DFT results

At the HSE06 with spin-orbit coupling level, PtS2 (space group P-3m1, no. 164) shows a minimum direct gap minus fundamental gap from HSE06 with spin-orbit coupling of 0.77 eV and a HSE06 band gap reduction due to spin-orbit coupling of -0.07 eV.